Simulation summary

Calculations on tetragonal magnesium ruthenium silicide MgRu5Si4 (P4/mmm, #123) with r2SCAN yield an average interband contribution to Im(ε) in the 800–2500 nm range of 19.

With r2SCAN, we obtain for Hf4AuSb (C2/m) an average interband contribution to Im(ε) in the 800–2500 nm range of 27.

With r2SCAN, we obtain for orthorhombic YPt2Cu3 intermetallic (Imm2, #44) an average interband contribution to Im(ε) in the 800–2500 nm range of 39.

With r2SCAN, we obtain for Sc2Rh5SnGe2 (P4/mbm) an average interband contribution to Im(ε) in the 800–2500 nm range of 28.

Calculations on orthorhombic Sn3SbAs2 (Fmm2, #42) with r²SCAN+rVV10 yield an average interband contribution to Im(ε) in the 800–2500 nm range of 16.

With r2SCAN, we obtain for orthorhombic ruthenium palladium arsenide RuPd3As2 (Ibam, #72) an average interband contribution to Im(ε) in the 800–2500 nm range of 28.

Calculations on tetragonal Y2ScGa intermetallic (P4/mmm, #123) with r2SCAN yield an average interband contribution to Im(ε) in the 800–2500 nm range of 30.

Calculations on trigonal TaBS (P-3m1, #164) with r²SCAN+rVV10 yield an average interband contribution to Im(ε) in the 800–2500 nm range of 20.

With r2SCAN, we obtain for BaAuGa2Ge (I4mm) an average interband contribution to Im(ε) in the 800–2500 nm range of 27.

Calculations on orthorhombic barium calcium copper silicide BaCaCuSi3 (Fmmm, #69) with r2SCAN yield an average interband contribution to Im(ε) in the 800–2500 nm range of 14.

With r2SCAN, we obtain for tetragonal La2Ir4As3P (P-4m2, #115) an average interband contribution to Im(ε) in the 800–2500 nm range of 22.

Calculations on Sr2Pd5Cu2Bi (P4/mbm) with r2SCAN yield an average interband contribution to Im(ε) in the 800–2500 nm range of 28.

Calculations on rhombohedral PaHTeBr (R3m, #160) with r²SCAN+rVV10 yield an average interband contribution to Im(ε) in the 800–2500 nm range of 1.9.

Calculations on hexagonal hafnium germanide Hf5Ge4 (P6_3/mcm, #193) with r2SCAN yield an average interband contribution to Im(ε) in the 800–2500 nm range of 26.

With r2SCAN, we obtain for tetragonal La2Pd4As3P (P-4m2, #115) an average interband contribution to Im(ε) in the 800–2500 nm range of 34.

With r2SCAN, we obtain for tetragonal zirconium vanadium arsenide ZrVAs (I4/mmm, #139) an average interband contribution to Im(ε) in the 800–2500 nm range of 30.